Relaxed structures from a DFT study of interstitial H near the interface of HfO2 on GaN(0001)

They can include metastable forms and reference structures, such as a clean host or a free molecule. Learned potentials proposed many of the starting structures, and made any amorphous part.

A periodic cell (Ga150H9Hf72N150O146, charge -1), relaxed in HSE06:
527
Lattice="11.037 11.47 0 -11.92 11.47 0 0.3635 -0.1144 23.3649" pbc="T T T"
N -2.523 2.595 0.101
N 2.561 3.966 0.127
N -6.594 6.389 0.133
N -1.241 7.882 0.101
N -10.487 10.253 0.128
N 0.997 10.251 0.107
N -5.207 11.893 0.088
N 6.279 11.898 0.098
N -2.974 14.078 0.089
N -6.144 14.845 0.087
N 5.329 14.852 0.103
N 2.122 15.45 0.128
N -1.672 19.345 0.1
N 0.554 1.573 0.206
N -0.507 4.711 0.178
N 4.909 6.403 0.163
N 1.865 7.043 0.157
N -4.486 8.637 0.211
N 6.994 8.643 0.206
N -7.318 9.346 0.23
N 4.168 9.355 0.238
N 0.132 13.073 0.178
N -0.946 16.195 0.152
N 1.398 18.497 0.159
N -3.473 5.634 0.281
N -2.151 10.933 0.327
N 9.325 10.923 0.345
N -3.912 17.113 0.275
N -8.252 12.443 0.406
N 3.221 12.453 0.365
Ga 4.374 4.583 0.709
Ga 0.549 8.415 0.697
Ga -2.658 9.078 0.71
Ga 3.924 16.045 0.729
Ga 0.112 19.895 0.707
Ga -3.109 20.545 0.727
Ga -0.737 2.907 0.847
Ga 1.262 5.282 0.783
Ga -1.641 6.119 0.818
Ga -5.642 10.08 0.846
Ga -8.683 10.593 0.786
Ga 2.793 10.598 0.768
Ga -3.44 12.32 0.78
Ga 8.042 12.313 0.802
Ga -1.195 14.387 0.813
Ga -4.376 15.262 0.776
Ga 7.102 15.259 0.787
Ga 0.815 16.735 0.804
Ga -2.087 17.578 0.823
Ga -4.848 6.861 0.947
Ga 3.55 7.602 0.906
Ga 5.846 10.08 0.85
Ga -6.526 13.1 0.882
Ga 4.945 13.099 0.876
Ga -9.687 13.664 0.909
Ga 1.803 13.676 0.903
Ga 3.112 19.081 0.903
Ga -0.335 11.393 0.97
Ga -5.285 18.343 0.952
Ga -0.786 22.847 1.008
N 4.443 4.577 2.721
N 0.511 8.395 2.709
N -2.6 9.139 2.723
N 4 16.048 2.73
N 0.07 19.863 2.715
N -3.039 20.606 2.732
N -0.802 3 2.809
N -3.904 3.814 2.762
N 1.357 5.321 2.759
N -1.703 6.104 2.781
N 3.58 7.626 2.836
N -5.655 9.978 2.803
N 5.828 9.979 2.807
N -8.753 10.664 2.777
N 2.728 10.671 2.762
N -3.453 12.235 2.752
N 8.027 12.234 2.766
N -6.54 13.013 2.816
N 4.935 13.012 2.81
N -9.656 13.726 2.845
N 1.826 13.73 2.838
N -1.244 14.475 2.79
N -4.346 15.289 2.756
N 0.913 16.79 2.77
N -2.142 17.573 2.782
N 3.135 19.092 2.831
N -4.815 6.857 2.853
N -0.375 11.419 2.873
N -5.249 18.331 2.86
N -0.818 22.881 2.903
Ga -2.579 2.537 3.419
Ga 2.695 4.063 3.397
Ga -0.393 4.807 3.406
Ga -3.457 5.591 3.428
Ga 4.891 6.336 3.425
Ga 1.796 7.107 3.395
Ga -1.257 7.898 3.375
Ga -4.347 8.668 3.409
Ga 7.131 8.667 3.418
Ga -7.42 9.419 3.412
Ga 4.058 9.422 3.404
Ga -10.498 10.135 3.437
Ga 0.978 10.141 3.417
Ga -2.17 10.914 3.402
Ga 9.306 10.91 3.421
Ga -5.207 11.744 3.43
Ga 6.269 11.746 3.433
Ga -8.311 12.45 3.41
Ga 3.166 12.45 3.409
Ga -3.02 14.008 3.404
Ga -6.124 14.81 3.393
Ga 5.353 14.808 3.396
Ga 2.252 15.532 3.406
Ga -0.838 16.272 3.411
Ga -3.899 17.06 3.429
Ga 4.447 17.807 3.433
Ga 1.353 18.575 3.404
Ga -1.697 19.364 3.385
Ga 0.504 1.745 3.475
Ga 0.059 13.219 3.458
N 0.497 1.759 5.413
N 2.706 4.065 5.362
N -0.388 4.817 5.375
N -3.467 5.593 5.382
N 4.913 6.354 5.376
N 1.812 7.112 5.363
N -1.264 7.886 5.352
N -4.348 8.648 5.369
N 7.133 8.65 5.375
N -7.431 9.405 5.37
N 4.048 9.408 5.364
N 0.953 10.16 5.375
N -2.154 10.927 5.362
N 9.324 10.926 5.376
N -5.216 11.709 5.374
N 6.262 11.712 5.376
N -8.317 12.459 5.364
N 3.161 12.461 5.361
N 0.055 13.232 5.401
N -3.02 13.998 5.372
N 8.457 13.998 5.382
N -6.114 14.781 5.351
N 5.363 14.782 5.353
N 2.264 15.536 5.367
N -0.829 16.288 5.378
N -3.905 17.063 5.383
N 4.469 17.825 5.381
N 1.371 18.582 5.37
N -1.703 19.356 5.359
N 0.512 21.627 5.391
Ga 2.277 2.269 5.981
Ga -0.82 3.044 6.034
Ga 4.475 4.573 5.986
Ga 1.376 5.332 6.002
Ga -1.699 6.106 6.006
Ga -4.799 6.872 6.007
Ga 6.68 6.87 6.005
Ga 3.582 7.629 5.989
Ga 0.492 8.382 6.008
Ga 8.893 9.149 6.027
Ga -2.587 9.151 6.016
Ga -5.668 9.921 6.002
Ga 5.809 9.922 6
Ga -8.755 10.675 6
Ga 2.721 10.675 5.99
Ga -0.386 11.436 5.99
Ga 11.094 11.435 6.003
Ga -3.456 12.209 6.01
Ga 8.021 12.209 6.019
Ga -6.546 12.983 5.968
Ga 4.931 12.984 5.97
Ga 1.833 13.74 5.978
Ga -1.262 14.512 6.029
Ga -4.344 15.275 5.993
Ga 7.132 15.277 5.998
Ga 4.033 16.044 5.992
Ga 0.934 16.802 6.01
Ga -2.139 17.576 6.011
Ga 3.14 19.099 6.002
Ga 0.052 19.85 6.023
N 2.278 2.269 7.926
N 4.488 4.571 7.93
N 5.803 9.914 7.949
N -8.762 10.676 7.949
N 2.715 10.677 7.938
N -0.387 11.454 7.945
N -6.536 12.965 7.91
N 4.942 12.967 7.91
N 1.836 13.741 7.924
N -4.334 15.27 7.946
N 4.045 16.043 7.936
N -0.811 3.046 8.008
N 1.378 5.331 7.971
N -1.705 6.102 7.971
N -4.804 6.874 7.97
N 6.678 6.874 7.968
N 3.578 7.627 7.953
N 0.484 8.383 7.968
N -2.589 9.157 7.976
N 8.894 9.156 7.985
N -5.676 9.911 7.952
N 11.094 11.453 7.956
N -3.454 12.195 7.964
N 8.025 12.194 7.972
N -1.252 14.518 8.005
N 7.142 15.27 7.951
N 0.937 16.804 7.978
N -2.144 17.573 7.976
N 3.137 19.097 7.965
N 0.044 19.853 7.982
Ga 2.727 4.048 8.538
Ga -8.303 12.472 8.534
Ga 3.175 12.472 8.527
Ga -6.112 14.745 8.528
Ga 5.364 14.747 8.534
Ga 2.284 15.519 8.544
Ga 0.531 1.75 8.594
Ga -0.387 4.846 8.633
Ga -3.478 5.596 8.584
Ga 4.905 6.356 8.584
Ga 1.817 7.12 8.593
Ga -1.285 7.882 8.636
Ga -4.354 8.662 8.633
Ga 7.125 8.663 8.63
Ga -7.434 9.41 8.598
Ga 4.042 9.409 8.585
Ga 0.938 10.182 8.553
Ga -2.128 10.929 8.633
Ga 9.353 10.929 8.643
Ga -5.229 11.686 8.583
Ga 6.248 11.688 8.583
Ga 0.088 13.22 8.587
Ga -3.03 13.974 8.58
Ga 8.448 13.975 8.586
Ga -0.828 16.317 8.64
Ga -3.916 17.064 8.583
Ga 4.463 17.826 8.596
Ga 1.377 18.591 8.61
Ga -1.724 19.351 8.65
Ga 0.499 21.653 8.567
N 3.198 12.478 10.448
N 2.763 4.036 10.472
N -3.502 5.586 10.535
N 4.879 6.355 10.548
N 4.028 9.416 10.538
N 0.933 10.194 10.486
N -5.221 11.67 10.529
N 6.256 11.672 10.528
N -8.282 12.481 10.457
N -6.103 14.726 10.453
N 5.371 14.727 10.459
N 2.318 15.506 10.48
N -3.938 17.055 10.534
N 0.493 21.668 10.502
N 0.564 1.764 10.567
N -0.378 4.853 10.643
N 1.796 7.114 10.574
N -1.293 7.879 10.593
N -4.365 8.674 10.587
N 7.114 8.679 10.581
N -7.448 9.417 10.555
N -2.104 10.935 10.598
N 9.377 10.937 10.607
N 0.121 13.233 10.56
N -3.031 13.951 10.551
N 8.447 13.951 10.558
N 4.436 17.825 10.562
N 1.356 18.588 10.591
N -1.732 19.348 10.608
N -0.819 16.325 10.652
Ga 2.366 2.27 11.125
Ga -0.807 3.025 11.072
Ga 4.525 4.529 11.106
Ga 1.465 5.277 11.117
Ga -4.814 6.892 11.149
Ga 6.667 6.893 11.128
Ga 0.467 8.445 11.105
Ga -8.772 10.721 11.083
Ga 2.704 10.718 11.066
Ga -6.527 12.963 11.149
Ga 1.925 13.734 11.119
Ga -1.25 14.495 11.067
Ga -4.371 15.252 11.056
Ga 7.104 15.254 11.055
Ga 4.079 15.998 11.12
Ga 1.024 16.75 11.135
Ga 0.027 19.92 11.125
Ga 3.562 7.654 11.174
Ga -0.342 11.447 11.241
Ga -3.481 12.138 11.169
Ga 7.996 12.136 11.174
Ga 4.949 12.962 11.15
Ga 3.123 19.126 11.196
Ga -1.776 6.12 11.291
Ga -2.6 9.157 11.332
Ga 8.877 9.159 11.338
Ga -5.706 9.939 11.273
Ga 5.768 9.941 11.26
Ga 11.138 11.451 11.26
Ga -2.22 17.59 11.308
O 2.493 11.034 12.845
O -0.885 2.778 12.92
O 2.049 5.262 12.927
H -2.621 9.248 12.888
H 8.856 9.244 12.892
O -8.976 11.036 12.863
O -6.565 12.753 12.946
O 4.91 12.757 12.949
O -1.331 14.253 12.914
O -4.4 15.146 12.926
O 7.072 15.148 12.925
O -7.121 15.697 12.929
O 4.349 15.699 12.944
O 1.615 16.747 12.942
O 2.488 2.413 13.019
O -5.071 6.886 12.99
O 6.423 6.894 12.967
O 0.631 8.613 12.975
O 2.056 13.848 13.008
O 0.198 20.102 12.995
O 0.334 0.086 13.129
O -2.196 6.237 13.067
O 3.392 7.858 13.053
O -5.816 9.916 13.134
O 5.633 9.923 13.118
O -0.112 11.544 13.108
O -3.618 12.079 13.094
O 7.856 12.074 13.098
O -2.656 17.704 13.085
O 2.955 19.334 13.079
Hf 1.536 7.034 13.879
Hf -3.103 13.933 13.91
Hf 8.37 13.932 13.902
Hf 1.091 18.518 13.902
Hf 0.696 1.936 13.995
Hf 0.243 13.394 13.979
Hf -5.05 5.092 14.091
Hf 5.156 8.05 14.142
Hf -5.49 16.575 14.075
Hf -6.34 8.032 14.195
Hf -7.988 12.29 14.169
Hf 3.463 12.311 14.15
Hf 3.334 4.332 14.316
Hf -10.24 10.203 14.343
Hf 1.227 10.197 14.308
Hf 2.893 15.816 14.341
O 4.706 6.04 14.587
Hf -4.58 11.07 14.632
Hf 6.883 11.084 14.65
O 4.267 17.504 14.623
O -0.028 5.993 14.705
O -0.48 17.463 14.694
O 6.845 9.003 14.95
Hf -2.041 6.184 15.007
O -4.663 8.998 15.003
Hf -2.486 17.646 15.025
O -2.481 4.087 15.053
O 3.074 10.469 15.135
O -10.023 12.276 15.137
O -2.904 15.56 15.059
O 1.461 3.419 15.216
O -8.372 10.445 15.155
O 1.42 12.281 15.151
O 1.039 14.897 15.153
O -1.449 13.266 15.35
O -1.022 1.834 15.363
O 2.425 5.885 15.41
O 1.484 8.295 15.433
O -7.939 14.009 15.43
O 3.511 14.003 15.449
O 1.977 17.387 15.421
O -6.327 11.857 15.534
O 5.111 11.871 15.536
O -4.145 13.188 15.533
O 7.304 13.167 15.511
O 1.011 19.762 15.478
O -4.038 6.269 15.559
O -4.484 17.769 15.567
O -0.138 10.15 15.789
O 5.565 15.55 15.778
O -5.883 15.559 15.755
O -0.577 21.642 15.814
O -2.922 10.722 15.871
O 8.55 10.723 15.875
O -7.197 8.365 16.119
O 4.341 8.399 16.052
O -1.767 7.947 16.216
Hf 0.251 16.4 16.325
O -2.234 19.402 16.256
Hf 0.705 4.97 16.366
Hf 7.818 8.834 16.655
Hf -3.617 8.868 16.679
Hf -1.176 11.636 16.689
Hf 10.265 11.646 16.676
Hf -5.906 13.706 16.709
Hf 5.552 13.687 16.706
Hf -7.259 10.375 16.849
Hf 4.168 10.385 16.826
Hf -2.108 3.122 16.897
O -1.49 5.292 16.856
Hf 3.022 7.156 16.943
Hf -2.556 14.591 16.908
O -1.918 16.715 16.882
Hf -9.363 13.673 17.03
Hf 2.067 13.678 17.041
Hf 2.53 18.577 17.024
Hf 0.028 8.576 17.143
O 6.238 10.195 17.098
O -5.229 10.165 17.151
Hf -0.428 20.06 17.193
O 4.595 5.807 17.273
O 1.995 15.813 17.333
O 4.199 17.329 17.337
O 2.385 4.29 17.408
Hf -4.817 5.448 17.417
O 0.856 6.665 17.445
Hf -5.311 16.93 17.407
O 0.833 1.26 17.515
O -0.512 14.963 17.506
O 0.304 18.057 17.481
O 0.428 12.607 17.589
O -4.391 14.945 17.589
O 7.102 14.911 17.557
O -0.153 3.68 17.715
O -8.335 11.978 17.656
O 3.126 12.001 17.686
O 2.196 8.989 17.767
O -4.532 7.48 17.887
O 6.835 7.517 17.884
O 1.61 20.352 17.881
O -2.122 12.886 18.032
O 9.38 12.906 18.038
O -7.459 14.34 18.08
O 3.953 14.276 18.109
O -0.842 10.142 18.194
O -1.279 21.702 18.203
O -5.813 12.387 18.343
O 5.719 12.43 18.367
O -3.282 9.567 18.683
O 8.189 9.566 18.664
O -3.137 5.714 18.843
O -7.061 9.824 18.843
O 4.459 9.976 18.838
Hf 3.365 16.17 18.814
O -3.523 17.347 18.815
Hf 3.721 4.785 18.87
Hf -1.199 5.5 18.904
Hf -1.572 17.166 18.859
O 3.2 6.851 19.013
O -1.062 7.523 19.116
Hf 6.408 10.611 19.14
O 2.6 18.162 19.099
O -1.346 19.167 19.114
Hf 0.11 2.254 19.211
Hf -5.11 10.564 19.185
Hf -0.402 13.726 19.182
O 5.4 16.272 19.242
O -6.097 16.373 19.245
O 2.299 2.461 19.3
O 1.624 14.285 19.336
Hf 3.899 12.549 19.634
Hf -7.609 12.68 19.565
O -1.825 15.237 19.579
O -1.445 3.594 19.717
Hf -3.566 7.562 19.729
Hf -8.634 8.934 19.733
Hf 2.945 8.947 19.656
Hf -4.121 19.09 19.733
Hf -1.831 10.442 19.966
Hf 9.649 10.483 19.951
O 1.795 4.944 20.191
O -9.19 10.712 20.349
O 2.389 10.738 20.336
O -0.5 12.006 20.293
O -0.115 0.616 20.384
O -5.035 8.896 20.436
O 6.359 8.931 20.438
O -3.564 11.62 20.444
O 7.928 11.632 20.431
O 1.341 8.019 20.577
O -6.218 11.543 20.728
O 5.093 13.945 20.72
O -6.369 13.986 20.669
O 5.301 11.517 20.751
O 0.884 16.604 20.862
O 0.923 19.381 20.893
O -2.888 20.191 20.95
O -2.427 8.693 20.983
O 3.441 16.156 20.961
O 4.013 4.712 21.07
O -1.503 5.816 21.058
O -7.477 7.937 21.136
Hf -5.781 15.902 21.131
O -1.869 17.388 21.054
O -4.619 6.442 21.181
O 3.902 7.927 21.206
Hf 5.701 15.849 21.152
O -5.068 17.95 21.198
O 0.348 3.003 21.276
Hf 2.414 6.504 21.332
Hf -0.571 7.764 21.262
O -0.32 9.836 21.263
O 2.5 12.963 21.299
O -0.302 14.301 21.276
O -3.974 14.872 21.26
O 7.468 14.857 21.306
Hf -1.073 19.308 21.292
O -0.785 21.352 21.264
Hf 2.314 3.325 21.422
O -8.931 12.921 21.413
Hf 2.206 17.907 21.446
Hf -4.843 12.807 21.488
Hf 6.661 12.806 21.508
Hf 1.648 14.808 21.457
Hf -10.485 11.418 21.645
Hf 1.013 11.377 21.585
Hf -1.947 15.405 21.642
Hf -1.473 3.882 21.717
H 0.613 6.324 21.894
Hf -5.7 8.016 22.069
Hf 5.703 8.024 22.088
H -3.206 5.742 22.653
H -1.677 10.814 22.683
H 9.801 10.815 22.702
H 3.53 12.452 22.714
H -3.658 17.239 22.652
H -7.943 12.424 22.753
